First-principles data

Within PBE, Y3Si5 on Si, doped to 3 × 10²⁰ cm⁻³ is found to have a ΦBn of 0.0499 eV, a work of separation W_sep of 2.64 J/m2, a depth of the Fermi level in the slab's own bands of 0.00 eV and a log₁₀ ρc (n-type) of -9.36 Ω cm².

Within LDA, the Zr3Si5/Si interface with 2/3 ML Ga in plane 1 and a doping concentration of 2.5 × 10²⁰ cm⁻³ is found to have a ΦBn of 0.201 eV, a work of separation W_sep of 2.95 J/m2, a depth of the Fermi level in the slab's own bands of 0.00 eV and a common logarithm of the p-contact specific contact resistance of -8.78 Ω cm².